DFT results

PET-MAD, anharmonic (SCPH), static frequency at 300 K, on a structure that the potential relaxed and DFT didn't gives the strontium niobium oxide Sr₂Nb₅O₉ in P4/mmm (temperature: 300) a static frequency of the lowest Γ-point optical phonon at 300 K from SCPH with a machine-learned potential of 67 cm⁻¹.
PET-OMAD, anharmonic (SCPH), static frequency at 300 K, on a structure that the potential relaxed and DFT didn't gives Cs₂Sb₃Te₆ in C2/m (temperature: 300) a static frequency of the lowest Γ-point optical phonon at 300 K from SCPH with a machine-learned potential of 28 cm⁻¹.